Computed values

O interstitial near the amorphous HfO2/amorphous In3GaZn2O8 interface, 4.3 Å inside amorphous In3GaZn2O8 from interface 2, 1×In + 2×O bonding in charge state +2, 3×In + 1×Zn in charge state -2 by HSE06 (remark: one site in one model; a metastable level; the glass itself may hold the carrier; its depth differs with its charge; this method missed its lab check; includes rebonding) => vertical transition level relative to the a-In3GaZn2O8 valence band maximum, q = +1 → 0 2.47 eV, Franck-Condon relaxation energy in charge state 0 after the vertical transition from +1 2.16 eV, configuration coordinate displacement ΔQ for the +1/0 transition 13.6 amu^½ Å